antipolar orthorhombic (Pbca) Hf0.5Zr0.5O2 with Lu on 12.5% of the cation sites and Nb on 12.5% of the cation sites, stress-free, one quasi-random Hf12Zr12Lu4Nb4O64 cell by r2SCAN+rVV10 => effective coordination number of Nb 6.6, average first-shell bond length of Nb 2.048 Å, effective coordination number of O 3.4, average first-shell bond length of O 2.131 Å
polar orthorhombic (space group No. 29, Pca2_1) Hf₀.₅Zr₀.₅O₂ containing Nb on 12.5% of cation sites and compensating cation-site vacancies on 3.12% of cation sites, no applied stress, one SQS realization with cell contents Zr₁₄Hf₁₃Nb₄O₆₄ by r2SCAN+rVV10 => effective coordination number of Nb 5.9, average first-shell bond length of Nb 2.020 Å, effective coordination number of Hf 6.7, average first-shell bond length of Hf 2.127 Å, effective coordination number of Zr 6.6, average first-shell bond length of Zr 2.139 Å
(Ga, Nb)-codoped t-Hf₀.₅Zr₀.₅O₂ (P42/nmc) with dopants on 12.5% and 12.5% of cation sites, respectively, no applied stress, one SQS realization with cell contents Hf₁₂Zr₁₂Ga₄Nb₄O₆₄ by r2SCAN+rVV10 (remark: the tetragonal cell is distorted, and is tetragonal only on average) => effective coordination number of Nb 5.3, average first-shell bond length of Nb 1.976 Å, effective coordination number of O 2.9, average first-shell bond length of O 2.073 Å
tetragonal (P42/nmc) Hf0.5Zr0.5O2 with Y on 12.5% of the cation sites and Nb on 12.5% of the cation sites, stress-free, one quasi-random Hf12Zr12Y4Nb4O64 cell by r2SCAN+rVV10 => effective coordination number of Nb 4.3, average first-shell bond length of Nb 1.917 Å, effective coordination number of O 3.1, average first-shell bond length of O 2.127 Å
polar orthorhombic (Pca21) Hf0.5Zr0.5O2 with Nb on 12.5% of the cation sites and N on 6.25% of the anion sites, stress-free, one quasi-random Hf14Zr14Nb4O60N4 cell by r2SCAN+rVV10 => effective coordination number of Nb 6.5, average first-shell bond length of Nb 2.068 Å, effective coordination number of Hf 6.8, average first-shell bond length of Hf 2.132 Å, effective coordination number of Zr 6.7, average first-shell bond length of Zr 2.147 Å
(La, Nb)-codoped t-Hf₀.₅Zr₀.₅O₂ (P42/nmc) with dopants on 12.5% and 12.5% of cation sites, respectively, no applied stress, one SQS realization with cell contents Hf₁₂Zr₁₂La₄Nb₄O₆₄ by r2SCAN+rVV10 => effective coordination number of Nb 4.4, average first-shell bond length of Nb 1.922 Å, effective coordination number of O 3.0, average first-shell bond length of O 2.127 Å
Pca2₁ Hf₀.₅Zr₀.₅O₂ with In on 12.5% and Nb on 12.5% of the cation sites, no applied stress, one SQS realization with cell contents Hf₁₂Zr₁₂In₄Nb₄O₆₄ by r2SCAN+rVV10 => effective coordination number of Nb 6.3, average first-shell bond length of Nb 2.038 Å, effective coordination number of O 3.3, average first-shell bond length of O 2.124 Å
monoclinic (P21/c) ZrO2 with Ca on 3.12% of the cation sites and Nb on 6.25% of the cation sites, stress-free, one quasi-random Zr29Nb2CaO64 cell by r2SCAN+rVV10 => effective coordination number of Nb 6.6, average first-shell bond length of Nb 2.047 Å, effective coordination number of Zr 6.7, average first-shell bond length of Zr 2.140 Å, effective coordination number of Ca 6.8, average first-shell bond length of Ca 2.293 Å